formula, space group, system, method, calculated energy band gap [eV], lab value
LiNbO3-type MgTiO3, R3c, "(11-20) surface, 7.6 Å film", HSE06, 4.77, "bulk MgTiO3 (geikielite, R-3): band gap = 3.7 eV"
orthorhombic CoPd₂K₂S₄, Fmmm, -, HISS, 2.29, -
monoclinic ordered Cd₀.₆Zn₀.₄S (100), C2, 4.5 Å slab, HISS, 3.50, -
hexagonal Al₃Au₂IrHf₃ (101̄0), P6̄2m, 11.6 Å slab, HSE06, 0.00, -
IrIn2, Fm-3m, -, LDA, 0.00, -
ZrTiSe2Te2, Pm, "sheet, 2 layers", LDA, 0.00, -
tetragonal Sr₂Ca₂SbBiO (100), I4mm, 9.5 Å slab, r2SCAN, 0.27, -
trigonal BiCaKI₆ (112̄0), P312, 15.8 Å slab, HSE12s, 2.93, -
rhombohedral Ca₆Sr, R3̄, -, PBEsol, 0.00, -
SrCaSn, -, "(110) film, about 11 Å thick, with Mg for the outermost Ca", N12-SX, 0.65, -
VB₂, -, "(101̄1)-oriented film, film thickness ~8 Å", HSE06, 0.00, -
tetragonal BeP₂ (001), P4₁2₁2, 12.7 Å slab, HSEsol, 2.06, -